Task: estimate the r²SCAN+U, with Eu²⁺ and U = 5 eV result for EuCO3 in R-3c, no. 167.
Answer: r2SCAN+U energy of the lowest unoccupied 4f state 12.8 eV and position of the highest occupied 4f level (r2SCAN+U) 2.3 eV

Task: estimate the r²SCAN+U, with Eu²⁺ and U = 5 eV result for Eu2ZnH4Br2 in C2.
Answer: r2SCAN+U energy of the lowest unoccupied 4f state 10.8 eV and position of the highest occupied 4f level (r2SCAN+U) 0.4 eV